[r2SCAN+SOC] intermetallic Sr2Ag (101) surface in I4/mcm, No. 140, 13.2 Å thin film (remark: doubtful: it includes the strain energy of another functional's geometry): specific surface energy = 0.45 J m⁻²
[rVV10] Ag3PSe4 (100) surface in Pmn2_1, No. 31, 15.7 Å thin film (remark: doubtful: it includes the strain energy of another functional's geometry): specific surface energy = 0.41 J m⁻²
[r2SCAN meta-GGA] MgAs2O6 in P-31m, (11-20) surface, 7.2 Å film: specific surface energy = 1.46 J m⁻²
[DFT (PBEsol)] cadmium zinc sulfide (CdZn2S3) in Cc, No. 9, (010) surface plane, 5.9 Å thin film: specific surface energy = 0.53 J m⁻²
[vdW-DF-C09] barium lanthanum nickel arsenide (BaLaNi2As2) in P-3m1, No. 164, (11-20) surface plane, 8.2 Å thin film (remark: doubtful: it includes the strain energy of another functional's geometry): specific surface energy = 1.39 J m⁻²
[HSE06 hybrid DFT] O7P2Sr2 (110) surface in C2/m, No. 12, 5.7 Å thin film: specific surface energy = 0.64 J m⁻²
[r2SCAN+rVV10] magnesium lead sulfide (MgPb2S3) in Immm, No. 71, (010) surface plane, 11.5 Å thin film: specific surface energy = 0.28 J m⁻²
[DFT (PBEsol)] cesium calcium iodide (Cs2CaI4) in I4/mmm, No. 139, (100) surface plane, 6.0 Å thin film: specific surface energy = 0.10 J m⁻²
[SOGGA] intermetallic Mg5PdAg4 (101) surface in P4/mmm, No. 123, 12.7 Å thin film (remark: doubtful: it includes the strain energy of another functional's geometry): specific surface energy = 1.32 J m⁻²
[PET-MAD-S 1.6 (machine-learned potential)] intermetallic Sr2Cu (101) surface in I4/mcm, No. 140, 5.1 Å thin film: specific surface energy = 0.41 J m⁻²
[HISS] intermetallic TiCoNi4Al4 (010) surface in Cm, No. 8, 8.1 Å thin film (remark: doubtful: it includes the strain energy of another functional's geometry): specific surface energy = 1.93 J m⁻²
[SevenNet-l3i5 (machine-learned potential)] NbCo2B2 in Cmc21, (010) surface, 14.2 Å film: specific surface energy = 2.75 J m⁻²
[vdW-DF3-opt1] CaRhSb2 in P4/nmm, (100) surface, 8.6 Å film (remark: doubtful: it includes the strain energy of another functional's geometry): specific surface energy = 0.78 J m⁻²
[SCAN] cassiterite (O2Sn), (101) surface plane, 10.7 Å thin film (remark: doubtful: it includes the strain energy of another functional's geometry): specific surface energy = 1.82 J m⁻²
[r2SCAN meta-GGA] intermetallic Be2Ru (10-10) surface in P6_3/mmc, No. 194, 11.2 Å thin film: specific surface energy = 3.07 J m⁻²
[DFT (PBEsol)] magnesium lead selenide (MgPb2Se3) in P-3m1, No. 164, (10-10) surface plane, 10.8 Å thin film: specific surface energy = 0.53 J m⁻²
[PET-OMat-S (machine-learned potential)] intermetallic Mg2PdAu6 (010) surface in C2/m, No. 12, 7.9 Å thin film: specific surface energy = 1.03 J m⁻²
[vdW-DF2] gallium antimonide (GaSb) in P4_2/mnm, No. 136, (001) surface plane, 6.5 Å thin film (remark: doubtful: it includes the strain energy of another functional's geometry): specific surface energy = 0.35 J m⁻²
[DFT-LDA] ReO3 in P6/mmm, (10-10) surface, 6.2 Å film (remark: doubtful: it includes the strain energy of another functional's geometry): specific surface energy = 1.24 J m⁻²
[DFT (PBEsol)] Cu3Au-type Pt3Ti (311) surface, 7.1 Å thin film: specific surface energy = 2.52 J m⁻²
[DFT (PBEsol)] intermetallic Ta3Nb4Mn (110) surface in P4/mmm, No. 123, 9.1 Å thin film: specific surface energy = 2.48 J m⁻²
[MS-PBEl] intermetallic CaCuZnAl (11-20) surface in R3m, No. 160, 8.5 Å thin film (remark: doubtful: it includes the strain energy of another functional's geometry): specific surface energy = 1.05 J m⁻²
[r2SCAN meta-GGA] intermetallic PtCu2 (001) surface in I4_1/amd, No. 141, 11.1 Å thin film: specific surface energy = 1.88 J m⁻²
[HISS] Mg3Ir2RhIn3 in P-62m, (10-10) surface, 13.2 Å film (remark: doubtful: it includes the strain energy of another functional's geometry): specific surface energy = 1.43 J m⁻²
[r2SCAN meta-GGA] intermetallic Ti6IrCo (100) surface in I4/mmm, No. 139, 4.3 Å thin film: specific surface energy = 1.97 J m⁻²
[r2SCAN meta-GGA] intermetallic Ca2Pd6Sn (0001) surface in P-3m1, No. 164, 17.9 Å thin film: specific surface energy = 1.00 J m⁻²
[r2SCAN meta-GGA] strontium silver zirconium sulfide (Sr2Ag2ZrS5) in C2/m, No. 12, (010) surface plane, 3.9 Å thin film: specific surface energy = 0.45 J m⁻²
[r2SCAN meta-GGA] Cu2S4SiSr (100) surface in I-42m, No. 121, 15.3 Å thin film: specific surface energy = 0.43 J m⁻²
[HSE06 hybrid DFT] intermetallic FeNi5 (101) surface in P4/mmm, No. 123, 11.9 Å thin film (remark: doubtful: it includes the strain energy of another functional's geometry): specific surface energy = 1.56 J m⁻²
[r2SCAN meta-GGA] CNTa2 (11-20) surface in P-6m2, No. 187, 8.9 Å thin film: specific surface energy = 2.87 J m⁻²
[BEEF-vdW] intermetallic Ta2RuPt (001) surface in C2/m, No. 12, 14.5 Å thin film (remark: doubtful: it includes the strain energy of another functional's geometry): specific surface energy = 2.40 J m⁻²
[r2SCAN+rVV10] intermetallic Y3Co (001) surface in Pnma, No. 62, 6.2 Å thin film (remark: doubtful: it includes the strain energy of another functional's geometry): specific surface energy = 1.22 J m⁻²